Relaxed structures from a DFT study of Si(OEt)4 adsorbed on Si0.5Ge0.5(100), with OH on each dimer's Si and H on its Ge, on alternate sides of the row

They can include metastable forms and reference structures, such as a clean host or a free molecule. Learned potentials proposed many of the starting structures, and made any amorphous part.

A slab (C8Ge28H44O8Si29), relaxed in r2SCAN+rVV10 with the first 32 atoms held:
117
Lattice="11.0667 0 0 0 11.0667 0 0 0 35" pbc="T T F"
H 3.598 0.842 5.015
H 9.121 0.841 5.006
H 4.704 1.916 5.021
H 10.257 1.954 5.036
H 0.807 3.582 5.037
H 6.372 3.599 5.017
H 1.93 4.685 5.029
H 7.483 4.721 5.046
H 9.133 6.326 5.044
H 3.584 6.371 5
H 4.724 7.489 5.036
H 10.237 7.505 5.044
H 0.831 9.102 5.049
H 6.342 9.119 5.042
H 1.928 10.234 5.017
H 7.467 10.225 5.018
Ge 2.767 0 5.959
Ge 8.3 0 5.959
Si 0 2.767 5.959
Ge 5.533 2.767 5.959
Ge 2.767 5.533 5.959
Si 8.3 5.533 5.959
Si 0 8.3 5.959
Si 5.533 8.3 5.959
Si 1.383 1.383 7.343
Ge 6.917 1.383 7.343
Si 4.15 4.15 7.343
Ge 9.683 4.15 7.343
Si 1.383 6.917 7.343
Si 6.917 6.917 7.343
Ge 4.15 9.683 7.343
Ge 9.683 9.683 7.343
Si 2.725 2.807 8.671
Si 0.046 5.519 8.704
Ge 5.54 5.529 8.725
Ge 2.758 8.271 8.74
Si 8.254 8.307 8.686
Si 5.548 11.049 8.717
Ge 0.001 0.042 8.76
Ge 8.329 2.74 8.787
Ge 4.119 1.39 9.988
Ge 9.657 6.909 9.989
Si 1.373 4.134 10.124
Si 6.935 4.158 10.074
Si 1.402 9.695 10.052
Si 9.709 1.393 10.221
Ge 4.172 6.919 10.221
Ge 6.902 9.663 10.171
Ge 5.526 2.779 11.388
Si 8.277 5.553 11.368
Ge 11.048 8.336 11.367
Si 2.781 11.043 11.352
Si 0.037 2.767 11.548
Ge 2.74 5.49 11.609
Ge 8.332 11.057 11.632
Si 5.541 8.301 11.652
Si 1.445 1.283 12.774
Ge 9.654 4.236 12.831
Ge 6.814 1.411 12.941
Si 6.979 6.833 12.872
Ge 1.298 6.989 12.908
Si 9.761 9.611 12.923
Si 4.09 9.77 12.854
Ge 4.223 4.098 12.98
Ge 3.23 2.169 14.105
Ge 7.8 3.305 14.105
Si 10.553 6.035 14.124
Ge 8.806 7.769 14.127
Ge 2.252 8.887 14.115
Si 0.491 10.612 14.062
Si 4.987 0.439 14.166
Si 6.085 5.061 14.176
H 2.687 2.495 15.512
H 8.266 2.957 15.521
O 0.048 0.023 15.598
H 8.402 8.142 15.562
H 2.628 8.537 15.568
O 5.753 5.484 15.734
O 10.957 5.528 15.661
O 5.319 10.985 15.688
H 0.664 0.626 16.026
H 8.327 0.557 15.968
H 0.561 6.061 16.099
H 5.835 0.496 16.285
H 6.171 4.957 16.442
H 4.652 2.979 16.768
H 8.841 4.661 16.772
C 8.273 0.726 17.046
O 7.007 1.379 17.304
H 9.094 1.399 17.313
H 2.692 4.373 17.358
H 7.532 6.681 17.484
H 7.527 9.84 17.53
H 9.292 9.99 17.555
H 3.515 2.056 17.746
O 7.112 4.074 17.739
C 4.2 2.907 17.766
C 8.396 4.732 17.766
C 8.356 10.493 17.806
C 3.475 4.19 18.098
H 4.162 5.036 18.084
H 9.177 6.691 18.128
C 8.215 6.176 18.169
Si 6.771 2.594 18.367
H 9.056 4.205 18.463
O 5.203 2.622 18.75
H 8.324 10.672 18.882
H 3.015 4.122 19.085
H 7.817 6.259 19.181
O 7.699 2.302 19.66
H 7.374 4.154 20.553
C 7.705 3.143 20.819
H 8.743 3.21 21.156
H 5.788 2.504 21.552
C 6.82 2.562 21.899
H 7.155 1.559 22.164
H 6.855 3.188 22.793

A slab (C8Ge28H44O8Si29), relaxed in r2SCAN+rVV10 with the first 32 atoms held:
117
Lattice="11.0667 0 0 0 11.0667 0 0 0 35" pbc="T T F"
H 3.598 0.842 5.015
H 9.121 0.841 5.006
H 4.704 1.916 5.021
H 10.257 1.954 5.036
H 0.807 3.582 5.037
H 6.372 3.599 5.017
H 1.93 4.685 5.029
H 7.483 4.721 5.046
H 9.133 6.326 5.044
H 3.584 6.371 5
H 4.724 7.489 5.036
H 10.237 7.505 5.044
H 0.831 9.102 5.049
H 6.342 9.119 5.042
H 1.928 10.234 5.017
H 7.467 10.225 5.018
Ge 2.767 0 5.959
Ge 8.3 0 5.959
Si 0 2.767 5.959
Ge 5.533 2.767 5.959
Ge 2.767 5.533 5.959
Si 8.3 5.533 5.959
Si 0 8.3 5.959
Si 5.533 8.3 5.959
Si 1.383 1.383 7.343
Ge 6.917 1.383 7.343
Si 4.15 4.15 7.343
Ge 9.683 4.15 7.343
Si 1.383 6.917 7.343
Si 6.917 6.917 7.343
Ge 4.15 9.683 7.343
Ge 9.683 9.683 7.343
Si 2.725 2.808 8.672
Si 0.046 5.519 8.702
Ge 5.539 5.528 8.725
Ge 2.755 8.276 8.74
Si 8.256 8.307 8.687
Si 5.548 11.05 8.714
Ge -0.001 0.042 8.763
Ge 8.331 2.738 8.785
Ge 4.119 1.389 9.987
Ge 9.659 6.906 9.991
Si 1.367 4.132 10.123
Si 6.936 4.152 10.07
Si 1.402 9.699 10.06
Si 9.709 1.394 10.225
Ge 4.168 6.923 10.216
Ge 6.905 9.669 10.166
Ge 5.538 2.763 11.386
Si 8.281 5.54 11.363
Ge 11.053 8.327 11.373
Si 2.78 11.054 11.358
Si 0.032 2.769 11.555
Ge 2.732 5.494 11.6
Si 5.54 8.31 11.637
Ge 8.327 11.064 11.64
Si 1.443 1.294 12.792
Ge 9.651 4.234 12.848
Si 6.973 6.832 12.842
Si 4.099 9.779 12.848
Ge 4.223 4.095 12.946
Ge 1.299 6.978 12.927
Si 9.766 9.618 12.919
Ge 6.817 1.414 12.974
Ge 3.229 2.199 14.115
Ge 7.784 3.329 14.134
Si 6.054 5.074 14.144
Si 10.529 6.057 14.14
Ge 8.792 7.772 14.095
Ge 2.264 8.888 14.096
Si 0.504 10.601 14.062
Si 4.952 0.47 14.177
H 8.361 8.116 15.526
H 2.777 2.535 15.555
H 8.212 3.002 15.575
H 2.637 8.584 15.552
O 0.09 11.041 15.618
O 5.573 5.436 15.669
O 10.829 5.713 15.744
O 5.135 0.171 15.778
H 8.14 0.414 15.837
H 0.573 5.226 15.921
H 0.765 0.483 16.077
H 5.739 10.554 16.12
H 6.154 5.925 16.282
H 2.96 6.354 16.443
C 8.187 0.446 16.927
O 6.828 9.544 17.138
H 8.901 9.494 17.097
H 9.139 0.901 17.197
H 8.204 4.567 17.234
H 7.369 1.072 17.288
H 8.986 6.921 17.417
O 4.666 8.189 17.354
C 3.125 6.313 17.521
C 8.1 10.122 17.498
O 6.928 6.865 17.629
H 3.904 5.573 17.707
Si 6.165 8.275 17.93
H 2.715 8.398 17.88
H 2.203 5.992 18.014
C 3.52 7.676 18.042
C 8.244 6.526 18.116
C 8.36 5.026 18.212
H 9.36 4.753 18.553
H 8.188 10.134 18.59
H 7.624 4.623 18.91
H 8.389 6.997 19.093
H 3.724 7.633 19.118
O 6.258 8.508 19.539
H 5.908 10.559 19.463
C 5.796 9.715 20.156
H 4.728 9.611 20.375
H 7.641 10.077 21.204
C 6.579 9.956 21.424
H 6.225 10.859 21.923
H 6.465 9.113 22.107

A slab (C8Ge28H44O8Si29), relaxed in r2SCAN+rVV10 with the first 32 atoms held:
117
Lattice="11.0667 0 0 0 11.0667 0 0 0 35" pbc="T T F"
H 3.598 0.842 5.015
H 9.121 0.841 5.006
H 4.704 1.916 5.021
H 10.257 1.954 5.036
H 0.807 3.582 5.037
H 6.372 3.599 5.017
H 1.93 4.685 5.029
H 7.483 4.721 5.046
H 9.133 6.326 5.044
H 3.584 6.371 5
H 4.724 7.489 5.036
H 10.237 7.505 5.044
H 0.831 9.102 5.049
H 6.342 9.119 5.042
H 1.928 10.234 5.017
H 7.467 10.225 5.018
Ge 2.767 0 5.959
Ge 8.3 0 5.959
Si 0 2.767 5.959
Ge 5.533 2.767 5.959
Ge 2.767 5.533 5.959
Si 8.3 5.533 5.959
Si 0 8.3 5.959
Si 5.533 8.3 5.959
Si 1.383 1.383 7.343
Ge 6.917 1.383 7.343
Si 4.15 4.15 7.343
Ge 9.683 4.15 7.343
Si 1.383 6.917 7.343
Si 6.917 6.917 7.343
Ge 4.15 9.683 7.343
Ge 9.683 9.683 7.343
Si 2.72 2.809 8.674
Si 0.044 5.518 8.705
Ge 5.54 5.53 8.722
Ge 2.758 8.275 8.74
Si 8.257 8.302 8.69
Si 5.547 11.048 8.714
Ge 0.003 0.043 8.761
Ge 8.334 2.74 8.786
Ge 4.114 1.387 9.983
Ge 9.656 6.9 9.999
Si 1.362 4.131 10.131
Si 6.94 4.162 10.066
Si 1.403 9.698 10.056
Si 9.719 1.399 10.223
Ge 4.167 6.915 10.217
Ge 6.904 9.666 10.165
Ge 5.528 2.78 11.363
Si 8.282 5.534 11.383
Ge 11.059 8.326 11.365
Si 2.776 11.053 11.361
Si 0.031 2.77 11.576
Ge 2.727 5.492 11.605
Si 5.542 8.299 11.637
Ge 8.339 11.063 11.621
Si 1.45 1.29 12.81
Si 4.088 9.758 12.841
Ge 6.831 1.437 12.916
Ge 4.215 4.082 12.944
Ge 9.646 4.233 12.885
Si 6.97 6.829 12.86
Ge 1.29 6.977 12.925
Si 9.772 9.617 12.902
Si 5.009 0.44 14.102
Ge 3.261 2.169 14.129
Ge 8.8 7.783 14.091
Ge 2.254 8.881 14.109
Si 0.489 10.605 14.073
Ge 7.76 3.325 14.159
Si 6.022 5.077 14.157
Si 10.543 6.056 14.168
H 8.391 8.187 15.515
H 2.831 2.492 15.576
H 8.147 2.917 15.594
H 2.657 8.551 15.555
O 5.418 10.998 15.64
O 0.035 11.06 15.615
O 5.48 5.469 15.655
O 10.967 5.657 15.704
H 0.552 0.714 15.989
H 5.974 0.551 16.121
H 6.075 5.925 16.282
H 10.485 6.083 16.438
H 6.722 8.808 16.706
H 10.267 3.302 16.869
H 4.487 7.703 16.872
H 0.913 7.947 17.071
H 9.685 8.933 17.265
O 6.921 6.912 17.492
C 6.423 8.26 17.603
C 4.919 8.23 17.723
H 4.528 9.248 17.722
O 8.204 4.75 17.793
O 9.649 6.929 17.779
C 10.242 3.419 17.952
C 0.532 8.309 18.027
C 10.091 8.277 18.042
H 8.203 2.765 18.195
H 10.881 4.264 18.212
H 0.884 9.333 18.162
Si 8.224 6.292 18.254
H 10.652 2.519 18.418
C 8.824 3.633 18.433
H 6.886 8.748 18.47
H 4.603 7.723 18.637
H 0.942 7.683 18.822
H 9.698 8.593 19.013
H 8.8 3.775 19.519
H 5.853 5.047 19.476
O 8.135 6.551 19.857
H 6.293 7.367 20.319
C 6.172 5.225 20.505
C 6.929 6.53 20.626
H 6.79 4.387 20.828
H 5.28 5.255 21.135
H 7.229 6.707 21.661

A slab (C8Ge28H44O8Si29), relaxed in r2SCAN+rVV10 with the first 32 atoms held:
117
Lattice="11.0667 0 0 0 11.0667 0 0 0 35" pbc="T T F"
H 3.598 0.842 5.015
H 9.121 0.841 5.006
H 4.704 1.916 5.021
H 10.257 1.954 5.036
H 0.807 3.582 5.037
H 6.372 3.599 5.017
H 1.93 4.685 5.029
H 7.483 4.721 5.046
H 9.133 6.326 5.044
H 3.584 6.371 5
H 4.724 7.489 5.036
H 10.237 7.505 5.044
H 0.831 9.102 5.049
H 6.342 9.119 5.042
H 1.928 10.234 5.017
H 7.467 10.225 5.018
Ge 2.767 0 5.959
Ge 8.3 0 5.959
Si 0 2.767 5.959
Ge 5.533 2.767 5.959
Ge 2.767 5.533 5.959
Si 8.3 5.533 5.959
Si 0 8.3 5.959
Si 5.533 8.3 5.959
Si 1.383 1.383 7.343
Ge 6.917 1.383 7.343
Si 4.15 4.15 7.343
Ge 9.683 4.15 7.343
Si 1.383 6.917 7.343
Si 6.917 6.917 7.343
Ge 4.15 9.683 7.343
Ge 9.683 9.683 7.343
Si 2.725 2.805 8.675
Si 0.048 5.516 8.703
Ge 5.54 5.529 8.722
Ge 2.754 8.277 8.738
Si 8.254 8.307 8.688
Si 5.545 11.052 8.718
Ge -0.001 0.043 8.762
Ge 8.336 2.736 8.783
Ge 4.114 1.388 9.999
Ge 9.66 6.905 9.985
Si 1.364 4.125 10.128
Si 6.942 4.154 10.062
Si 1.399 9.698 10.057
Si 9.711 1.394 10.228
Ge 4.168 6.923 10.21
Ge 6.909 9.675 10.169
Ge 5.55 2.77 11.379
Si 8.29 5.536 11.36
Ge 11.042 8.334 11.365
Si 2.768 11.048 11.369
Ge 8.336 -0.001 11.648
Si 0.033 2.758 11.571
Ge 2.732 5.493 11.589
Si 5.538 8.312 11.63
Si 1.433 1.275 12.819
Si 6.989 6.845 12.825
Ge 4.226 4.097 12.932
Ge 9.636 4.22 12.86
Ge 1.286 6.974 12.897
Si 9.776 9.619 12.928
Si 4.095 9.769 12.851
Ge 6.819 1.42 12.969
Ge 3.242 2.196 14.086
Si 6.054 5.101 14.116
Si 10.535 6.035 14.124
Ge 8.801 7.775 14.108
Ge 2.26 8.858 14.094
Si 0.494 10.591 14.126
Si 4.971 0.456 14.165
Ge 7.765 3.329 14.162
H 2.801 2.592 15.494
H 8.37 8.117 15.549
H 2.662 8.422 15.515
H 8.186 3.009 15.607
O 5.302 -0.001 15.714
O 10.901 5.535 15.671
O 5.624 5.58 15.655
O 0.02 10.975 15.653
H 6.079 6.364 15.975
H 0.515 2.851 16.062
H 0.618 0.405 16.244
H 0.308 6.177 16.207
H 4.896 0.526 16.431
H 4.85 3.093 16.443
H 2.963 10.175 16.939
C 0.7 2.787 17.136
O 1.425 1.555 17.363
H 1.329 3.637 17.415
C 4.81 2.859 17.51
H 9.867 1.918 17.623
H 6.762 1.963 17.609
H 4.229 8.163 17.645
O 4.139 1.592 17.663
H 9.91 3.688 17.679
C 10.472 2.78 17.91
H 6.734 3.707 17.897
H 4.227 3.648 17.994
H 1.982 9.172 18.007
C 2.879 9.796 17.964
C 6.203 2.772 18.085
H 5.005 9.637 18.245
C 4.116 9.01 18.326
Si 2.68 1.35 18.383
O 2.688 10.882 18.884
H 10.662 2.74 18.983
H 6.176 2.592 19.161
H 4.04 8.631 19.346
O 2.477 2.38 19.614
H 4.234 1.792 20.569
C 3.335 2.389 20.762
H 3.651 3.424 20.922
H 2.294 0.819 21.795
C 2.594 1.854 21.965
H 1.699 2.448 22.155
H 3.231 1.892 22.851

A slab (C8Ge28H44O8Si29), relaxed in r2SCAN+rVV10 with the first 32 atoms held:
117
Lattice="11.0667 0 0 0 11.0667 0 0 0 35" pbc="T T F"
H 3.598 0.842 5.015
H 9.121 0.841 5.006
H 4.704 1.916 5.021
H 10.257 1.954 5.036
H 0.807 3.582 5.037
H 6.372 3.599 5.017
H 1.93 4.685 5.029
H 7.483 4.721 5.046
H 9.133 6.326 5.044
H 3.584 6.371 5
H 4.724 7.489 5.036
H 10.237 7.505 5.044
H 0.831 9.102 5.049
H 6.342 9.119 5.042
H 1.928 10.234 5.017
H 7.467 10.225 5.018
Ge 2.767 0 5.959
Ge 8.3 0 5.959
Si 0 2.767 5.959
Ge 5.533 2.767 5.959
Ge 2.767 5.533 5.959
Si 8.3 5.533 5.959
Si 0 8.3 5.959
Si 5.533 8.3 5.959
Si 1.383 1.383 7.343
Ge 6.917 1.383 7.343
Si 4.15 4.15 7.343
Ge 9.683 4.15 7.343
Si 1.383 6.917 7.343
Si 6.917 6.917 7.343
Ge 4.15 9.683 7.343
Ge 9.683 9.683 7.343
Si 2.724 2.807 8.675
Si 0.048 5.519 8.702
Ge 5.538 5.528 8.722
Ge 2.752 8.276 8.74
Si 8.256 8.306 8.689
Si 5.548 11.051 8.714
Ge 0 0.042 8.763
Ge 8.333 2.736 8.784
Ge 4.12 1.388 9.99
Ge 9.663 6.906 9.991
Si 1.364 4.132 10.128
Si 6.936 4.152 10.064
Si 1.399 9.698 10.062
Si 9.713 1.394 10.226
Ge 4.165 6.918 10.212
Ge 6.906 9.672 10.167
Ge 5.537 2.771 11.385
Si 8.288 5.532 11.356
Ge 11.047 8.333 11.38
Si 2.78 11.048 11.359
Ge 8.334 -0.001 11.641
Si 0.032 2.766 11.565
Ge 2.728 5.496 11.602
Si 5.536 8.308 11.628
Si 1.45 1.29 12.794
Si 6.979 6.833 12.816
Si 4.1 9.77 12.848
Ge 4.208 4.086 12.95
Ge 9.637 4.224 12.859
Ge 1.292 6.982 12.926
Si 9.762 9.619 12.935
Ge 6.827 1.425 12.963
Ge 3.241 2.178 14.122
Si 6.045 5.086 14.109
Si 10.535 6.03 14.136
Ge 8.788 7.76 14.1
Ge 2.267 8.88 14.113
Si 0.506 10.608 14.074
Si 4.981 0.461 14.157
Ge 7.77 3.33 14.163
H 8.316 8.089 15.529
O 0.075 0.018 15.611
H 2.801 2.51 15.562
H 8.173 3.006 15.613
O 5.578 5.547 15.636
H 2.651 8.528 15.564
O 5.182 0.147 15.746
O 10.881 5.522 15.679
H 0.739 0.534 16.081
H 6.26 5.965 16.17
H 0.429 6.067 16.178
H 8.566 10.561 16.185
H 5.937 10.773 16.188
H 2.867 10.736 16.928
C 8.397 10.542 17.263
O 7 10.216 17.442
H 8.566 0.484 17.649
H 9.121 8.535 17.579
H 5.583 7.484 17.709
H 10.352 9.803 17.67
C 2.708 0.03 17.945
H 2.164 0.979 17.912
C 9.323 9.549 17.928
H 4.647 0.945 18.05
H 7.777 6.308 17.996
H 6.441 5.159 18.238
H 2.105 10.367 18.489
C 4.041 0.238 18.624
C 6.924 6.055 18.632
C 5.942 7.202 18.707
O 4.715 10.046 18.726
Si 6.316 9.856 18.889
H 9.216 9.569 19.014
H 5.063 6.922 19.295
O 6.571 8.319 19.34
H 3.904 0.638 19.634
H 7.31 5.826 19.626
O 7.019 10.823 19.985
C 7.051 10.568 21.39
H 7.403 9.547 21.564
H 4.959 10.088 21.619
H 7.787 0.191 21.809
H 5.347 0.734 21.861
C 5.696 10.781 22.031
H 5.758 10.613 23.108

The free adsorbate (C8H20O4Si), relaxed in r2SCAN+rVV10:
33
C8H20O4Si
Si 0.327 -0.061 -0.107
C -3.064 0.993 -0.399
C -2.258 -0.218 -0.809
O -1.223 -0.48 0.144
H -2.428 1.879 -0.377
H -3.493 0.845 0.593
H -3.878 1.165 -1.106
H -1.827 -0.074 -1.806
H -2.887 -1.111 -0.848
C 0.444 -3.253 -1.073
C 1.574 -2.245 -1.096
O 1.094 -0.91 -1.258
H 0.844 -4.267 -1.01
H -0.209 -3.087 -0.214
H -0.157 -3.174 -1.98
H 2.166 -2.308 -0.178
H 2.24 -2.435 -1.941
C 1.121 3.604 -1.367
C 1.481 2.171 -1.053
O 0.309 1.489 -0.602
H 0.356 3.642 -2.143
H 0.735 4.105 -0.478
H 1.999 4.148 -1.718
H 1.874 1.664 -1.94
H 2.252 2.129 -0.275
C 0.002 -1.109 3.273
C 0.611 0.076 2.559
O 1.125 -0.316 1.283
H 0.741 -1.903 3.388
H -0.348 -0.817 4.265
H -0.844 -1.497 2.705
H -0.13 0.875 2.44
H 1.451 0.484 3.128
